First-principles data

| Crystal | Symmetry | Case | Method | Remark | Result |
|---|---|---|---|---|---|
| the reaction Ir(MeCp)(cod)* → Ir(cyclo[C(CH2)CHCHCHCH])(cod)* + H* on Ir(211) precovered with 7.7 CO per nm² | - | 1.82 nm² cell, cod: 1,5-cyclooctadiene | rev-vdW-DF2 | this method missed its lab check on clean surfaces' barriers | activation energy (Ea) relative to the adsorbed reactant state 0.56 eV |
| hydroxyl-covered MgO(111) bearing 13.1 bridge-bonded OH per nm² | - | surface Mg atom (bonded to 5 O, and to F of the adsorbate; 1.1 Å below the adsorbate-free surface's top heavy atom; Mg-O 1.99 to 2.16 Å, Mg-adsorbate F 1.96 Å) beside reacted WF6 (split into F5OW (with O from the slab, with no bond to the surface) and F (on Mg)), coverage 1.09 × 10¹⁴ cm⁻² | HSE06 ΔSCF on r2SCAN+rVV10 geometries | its lab check passed, but had no case like this; its calibration, in a metal, may not carry over; other products may be lower | Mg 2p3/2 core ionization energy (relative to the vacuum level of the surface with no adsorbate, calibrated using one experimental peak) 51.98 eV |
| a 6-atom Ru cluster on bare GaN(10-10) | - | lowest form found, unreacted with the surface | HSE06+D3(BJ)//r2SCAN+rVV10 | the same calculation in r2SCAN+rVV10 missed its lab check; a larger cell may hold a lower, longer shape; the program warned about an electronic state; the flat form isn't level | fragmentation energy into adsorbed clusters of 4 and 2 atoms 2.37 eV |
| amorphous gallium zinc oxide with an atomic Ga:Zn ratio of 2:1 | - | O atom (bonded to 3 Ga; 2.37 Å from the defect) at interstitial H (charge -1; as H on metal; nearest metals Ga at 1.5 Å, Ga at 2.5 Å, Ga at 2.8 Å, Ga at 3.0 Å and Ga at 3.1 Å) | r2SCAN | not checked against measurements; a learned potential made the glass; usually not the lowest form at this charge; without the cell's charged background, about 0.2 eV higher per unit of positive charge; with the core hole its sign may differ | ΔEB(O 1s, initial state) with respect to the pristine-film O average 0.49 eV; initial-state O 1s core-level binding energy shift relative to the same atom in the defect-free structure -0.02 eV |
| zinc-blende GeSi | F-43m | Au_Ge, ordered cell, defect charge +1 | r2SCAN + T-matrix | not checked against measurements; rough, as its electronic state depends on the k-points; the real, disordered material conducts heat much less well | f_res,min from the phonon scattering phase shifts, sharp or broad resonance 1.2 THz |
| amorphous gallium zinc oxide with an atomic Ga:Zn ratio of 1:5 | - | Zn atom (bonded to 4 O; 2.58 Å from the defect) at interstitial H (charge -1; as a hydroxyl; nearest metals Zn at 2.5 Å, Zn at 2.5 Å, Zn at 2.6 Å, Zn at 2.6 Å and Zn at 2.9 Å) | HSE06 on r2SCAN geometries | such values missed their lab check; a learned potential made the glass; it may ionize in a larger cell; metals trap two of the electrons, and in HSE06 such forms are almost never as stable as charge +1; includes a lasting rearrangement of the glass; the sign means little, as η is near 1 | ⁶⁷Zn C_Q -21.4 MHz |
| Si3N4 capped with SiO2 | - | added O atom (bonded to 2 Si at 1.61 to 1.79 Å with an angle of 148°; 2.6 Å into the amorphous Si3N4 from the interface) at interstitial O (charge -2; 2.6 Å into the amorphous Si3N4 from the interface) in a stack | PBEsol ΔSCF on HSE06 geometries | atoms' shifts narrowly missed their lab check; one small model of the interface; includes this model's interface dipole | O 1s CLS vs. mean BE inside defect-free a-SiO2 -2.61 eV; oxygen 1s chemical shift excluding final-state screening, referred to the average photoemission line inside the amorphous SiO2 film without the defect -1.65 eV; O 1s CLS, screening part (ref. mean line inside defect-free a-SiO2) -0.96 eV |
| bare monoclinic ZrO2(-111) | - | N atom (bonded to H, C and Si, and to Zr of the surface; donating an H bond to O) of intact adsorbed SiH2(NHtBu)2, coverage 0.75 per nm² | r2SCAN+rVV10 | - | d_N-H 1.03 Å; d_N-C 1.49 Å; d_N-Si 1.85 Å; N(adsorbate)-Zr(surface) bond distance 2.46 Å; H···O distance of the donated hydrogen bond 2.26 Å; z coordinate relative to the highest non-hydrogen atom of the slab without adsorbate 1.2 Å |
| the aqueous cleavage of the Si-O bond of Si(OH)2F-OSiH3 (a cluster model of SiO2) by water | - | 2 further explicit waters, in pure water, associative path | ωB97M-V/SMD//B3LYP-D4 | this method missed its lab check; the change with temperature is unreliable | activation free energy at 80 °C (largest rise from the reactants or any earlier minimum) 73.1 kJ/mol; decadic logarithm of the Eyring–Polanyi rate per bond in s⁻¹ at 80 °C in neat water 2.0; activation free energy at 160 °C (largest rise from the reactants or any earlier minimum) 89.0 kJ/mol; decadic logarithm of the Eyring–Polanyi rate per bond in s⁻¹ at 160 °C in neat water 2.2 |
| initially unpassivated, dimerized germanium (100) in the buckled p(2×2) structure, after adsorbing 6.3 iodine atoms per nm² | - | reaction 1/2 I2(g) → I(surface), A = 1.28 nm² per surface cell | rev-vdW-DF2//r2SCAN+rVV10 | r2SCAN+rVV10 missed its lab check on metals | average reaction energy from zero to this coverage -1.37 eV; average reaction energy from 4.7 per nm² to this coverage -1.20 eV |
| alpha-Al2O3 | R-3c | Hf_Al, q = -1, defect density 1×10²⁰ cm⁻³, without phonon-carrier scattering, orientational average | HSE06 (partly with r2SCAN force constants) + T-matrix and Boltzmann transport | the same calculation in r2SCAN missed its lab check on dopants that give free carriers; may not be converged in the phonon mesh | κL (300 K, defect mass perturbation only) 26.7 W/mK |
| fluorinated (-111) facet of m-HfO2 carrying 18.3 F per nm² | - | recoil ejection of HfF from the surface, collective outward-normal kick to HfF including bridging ligands, 4 Hf-O, 3 Hf-F and 1 F-Hf surface bonds, Hf 2.72 Å below the highest atom, 1.31 nm² cell, 0 K | r2SCAN | - | ⟨d(Hf-O)⟩ to the surface before the kick 2.08 Å; ⟨d(Hf-F)⟩ to the surface before the kick 2.39 Å; fluorine–hafnium bond length to the surface before the kick 2.20 Å; r(Hf–F) within the group, before the kick 2.00 Å; summed Bader atomic charges of the moiety before the momentum kick 1.96 e; QTAIM charge of the kicked Hf atom prior to the kick 2.67 e |
| bare Mo(110) surface | - | O atom (bonded to C, and to 2 Mo of the surface) of intact adsorbed HCHO, coverage 0.89 × 10¹⁴ cm⁻² | r2SCAN ΔSCF on r2SCAN+rVV10 geometries | not checked against measurements | O 1s binding energy shift relative to O bonded to C in gas-phase HCHO (work function of the adsorbate-free surface added) -3.61 eV; O 1s BE shift, initial-state part (adsorbate-free surface WF added, reference: O bonded to C in gas-phase HCHO) 1.04 eV; O 1s BE shift due to final-state effects, referenced to O bound to C in HCHO vapor (WF of the adsorbate-free surface added to the BE) -4.65 eV |
| otherwise H-capped (000-1) surface of the 4H polytype of SiC | - | reaction F* + H* → HF(g) (recombinative desorption) at two neighbouring top atoms (C-F and C-H), lateral cell size 0.98 nm² | HSE06-D3(BJ)//r2SCAN+rVV10 | not checked against measurements | reaction energy ΔE with the products at infinite separation 2.82 eV; energy change to the adsorbed products, before desorption 2.43 eV; E_des of the gas-phase product 0.40 eV |
| amorphous SiOCN with 11 at.% H (Si40O40N18C10H14 model) | - | reaction Si-O + H2S → Si-SH + H-O of one molecule with one Si-O bond, for one representative 1.62 Å Si–O bond, attacked Si coordinated by 3 O and 1 N, leaving O by 2 Si, Si–O–Si angle 120° | r2SCAN on r2SCAN+rVV10 geometries | the same calculation in r2SCAN+rVV10 missed its lab check on reaction energies; the glass is a bond-switching model; the attacked bond doesn't fully break | overall reaction energy from the free gas molecule and guest-free glass to the product (negative if downhill) 2.23 eV |
| β-Si3N4 | - | Ge_Si-C_Si complex, charge -1, spin 1/2, about C1 symmetry, nucleus: Ge with 4 N at 1.81 to 1.88 Å, part of the defect, 3.02 Å from the atom with the most spin | r2SCAN on HSE06 geometries | the isotropic part lacks core polarization | a_iso(⁷³Ge) -90.7 MHz; uniaxial part (A∥ − A_iso)/2 of the Ge-73 hyperfine tensor -2.55 MHz |
| reaction TiBr4* → TiBr3* + Br* on Al-terminated γ-TiAl(110) precovered with 8.8 H per nm² | - | lateral cell area: 1.37 nm² | r2SCAN+rVV10//rev-vdW-DF2 | the same calculation in rev-vdW-DF2 missed its lab check on clean surfaces' barriers; the energy of spin polarization is rev-vdW-DF2's; the slab's lower magnetic state isn't used | activation energy (Ea) relative to the adsorbed reactant state 0.52 eV; transition-state level on the energy profile, with the gas-phase reactant as zero -2.07 eV; difference in gas-referenced transition-state energy between the covered and clean surfaces (covered − clean) 0.05 eV |
| amorphous gallium zinc oxide with an atomic Ga:Zn ratio of 5:1 | - | O atom (neighbours Ga at 1.81 Å (which has 4 O), Zn at 1.95 Å (5 O), Zn at 2.06 Å (4 O); 2.44 Å from the defect) at an O vacancy with one H 2.9 Å away (charge -1; as H on metal; the missing O was bonded to 3 Ga; the metals nearest to the vacant site are Ga at 1.6 Å, Ga at 1.6 Å, Ga at 2.1 Å, Ga at 3.4 Å and Ga at 3.4 Å) | r2SCAN ΔSCF | not checked against measurements; a learned potential made the glass; metals trap two of the electrons; without the cell's charged background, about 0.2 eV higher per unit of positive charge | O 1s core-level shift (CLS) from the mean O binding energy in the pristine film -0.41 eV |
| V_O in amorphous In-Ga-Zn-O (In:Ga:Zn = 2:1:1 at. ratio) | - | N = 171 atoms, sample 2 | HSE06 + transition-state theory with r2SCAN prefactors | a learned potential made the glass; not checked against measurements; corrected for the glass's own relaxation | Ea(D) of the defect (q = +2, 100–400 °C) 1.21 eV; log10 of the diffusion prefactor in cm²/s (charge +2, 100 to 400 °C) -0.9 |
| aqueous cleavage of the Si-O bond of Si(SiH3)3-OH (a cluster model of silicon) by acid hydrolysis with H3O⁺ | - | 3 additional explicit water molecules, 1 M etchant, direct pathway without an adduct, not the lowest path found | ωB97M-V/C-PCM//B3LYP-D4 | this method missed its lab check; probably too high, as the hydronium must stay beside the bond | activation free energy at 25 °C (largest rise from the reactants or any earlier minimum) 91.9 kJ/mol |
| W GB diffusion, Σ5 (001) twist boundary in fcc Rh | - | - | PBEsol | the same calculation in r2SCAN missed its lab check | energy difference between substitutional W and the most stable state of W there 0.00 eV; relative energy of the substitutional W–vacancy pair on Rh sites, referenced to the most stable W state there 1.47 eV; energy of the W interstitial/interstitialcy relative to the lowest-energy W configuration there 1.92 eV |
| Y2Si2O7 in the amorphous state | - | reaction Si-O + NH3 → Si-NH2 + H-O of one molecule with one Si-O bond, single reaction site chosen for low E_product, 1.65 Å bond, first shell of attacked Si: 4 O, of leaving O: 1 Si and 2 Y, θ at O = 92° and 122° relative to the bond | r2SCAN+rVV10 | this method missed its lab check on reaction energies; a learned potential made the glass; other bonds change too; the search is unsure in glasses with a metal | overall reaction energy from the free gas molecule and guest-free glass to the product (negative if downhill) -0.02 eV |
| O1 Zn1 | - | Br_O, +1 charge state, excluding phonon scattering by free carriers, isotropic average | PBEsol (partly with r2SCAN force constants) + T-matrix and Boltzmann transport | the same calculation in r2SCAN missed its lab check on dopants that give free carriers; the defect's scattering is probably a little low | κL at 300 K with 1 × 10¹⁷ defects/cm³ 46.3 W/mK; κ_lat(300 K) at a defect concentration of 1×10¹⁸ cm⁻³ 45.8 W/mK; lattice thermal conductivity at 300 K for a defect concentration of 1 × 10¹⁹ cm⁻³ 42.0 W/mK; phononic thermal conductivity at 300 K with 1 × 10²⁰ defects per cubic centimeter 29.1 W/mK; 300 K lattice thermal conductivity at a defect density of 1E21 cm-3 12.9 W/mK |
| HfSiO4 | I41/amd | Bi on Hf's site, charge +1, atom: O with 1 Si at 1.65 Å, 1 Bi at 2.14 Å and 1 Hf at 2.26 Å, 2.1 Å from the defect | r2SCAN | - | O Bader charge q (ground state) -1.38 e; O Bader charge variation ΔQ with respect to the perfect lattice 0.10 e |